Calculated properties

| Formula | Functional | Remark | Thermochemical threshold energy at 0 K [eV] |
|---|---|---|---|
| O-loss channel forming P(O)H⁻ in DEA to gaseous PO₂H | r2SCAN-D4//ωB97X-D3(BJ) | not checked against measurements | 4.72 |
| the gas-phase dissociative ionization e⁻ + MgMeCl → MgMe⁺ + Cl + 2 e⁻ | r2SCAN-D4//ωB97X-D3(BJ) | not checked against measurements | 11.57 |